Calculated properties

r2SCAN predicts that PdFe15 (Pm-3m) has an absorption cross section per unit volume of a small sphere in water from 400 to 700 nm of 16 μm²/μm³ and an absorption cross section per unit volume of a small sphere in water from 700 to 1350 nm of 5.8 μm²/μm³.
r2SCAN predicts that La4Pt5Au2 (P2/m) (remark: metallic, and in good metals electrons carry most of the heat) has a bulk modulus divided by modulus of rigidity of 3.67, a longitudinal sound velocity of 3.19 km s⁻¹, a S-wave velocity VS of 1.43 km s⁻¹, an average elastic wave velocity vm of 1.61 km s⁻¹, a Debye temperature of 167 K and a κL,min of 0.41 W/(m·K).
r2SCAN predicts that AmPdSr2O6 (P2_1/c) has a degree of transport spin polarisation of 100 %.
r2SCAN gives Ga2InRuBa (P4/mmm) a distance between the nearest ruthenium and gallium atoms of 2.43 Å, a distance between the nearest ruthenium and indium atoms of 2.57 Å and a distance between the nearest barium and indium atoms of 3.44 Å.
r2SCAN predicts that Os2GdGeSi (I4mm) has a distance between the nearest osmium and silicon atoms of 2.37 Å, a distance between the nearest osmium and germanium atoms of 2.46 Å and a distance between the nearest gadolinium and osmium atoms of 3.21 Å.
r2SCAN gives Zn2La2N3 (C2/m) a width of the hyperbolic region of 0.75 eV and a mean interband ε″ (800–2500 nm) of 1.2.
r2SCAN gives K2Be(SeO4)2·2H2O (P2_1/c) an elastic constant C44 of 9.1 GPa, an elastic constant C55 of 10.6 GPa, an elastic constant C66 of 13.7 GPa, an elastic constant C15 of 1.9 GPa, an elastic constant C25 of 0.1 GPa and an elastic constant C35 of -6.3 GPa.
r2SCAN shifted to the HSE06 gap gives NbInO3 (R-3) a calculated blueshift of the absorption onset from the bandgap of 0.67 eV, a threshold energy for direct absorption of 10 per micrometer of 2.79 eV, a direct absorption coefficient at 589 nm of 0.39 per μm and an ideal solar cell efficiency for a 0.5 μm thick absorber with direct absorption only of 12.5 %.
r2SCAN+U gives Mn2NdBaO6 (P4/mmm) (remark: 4f levels left out) a net magnetic moment excluding 4f moments of 7 μB per formula unit, a magnetic polarization J with 4f moments omitted of 0.69 T and a percentage spin polarisation at EF without 4f moments of 100.
r2SCAN+rVV10 predicts that Y5SiTe5 (C2/m) has an avg. Bader charge (Y) of 1.77 e, an avg. Bader charge (Si) of -2.16 e and an avg. Bader charge (Te) of -1.33 e.
r2SCAN predicts that Zr2CuNaSe5 (Cmcm) has an a-axis hole mass mh,a of 0.20 mₑ, a m*h,∥c of 0.68 mₑ and a hole effective mass along [010] of 9.7 mₑ.
r2SCAN+rVV10 predicts that C20H36I2N4NiO2 (P-1) has an average volume per atom of 9.3 A^3/atom.